Computed values

[TASK on r²SCAN geometries] InGaZnO4 (space group R3m) with 1% H substitution on the O sublattice (4.9×10²⁰ cm⁻³), Ga and Zn separated into different layers, periodic neutral dopants, 1Ga+3Zn neighbor site, undoped r2SCAN lattice parameters, w/o SOC (remark: the same calculation in HSE06 missed its lab check): calculated change in the band gap (undoped host with as many electrons in jellium) = -0.011 eV, rise of the absorption edge (undoped host with as many electrons in jellium) = 0.714 eV, optical effective mass (undoped host with as many electrons in jellium) = 0.367 m_e, unscreened plasma energy (undoped host with as many electrons in jellium) = 1.36 eV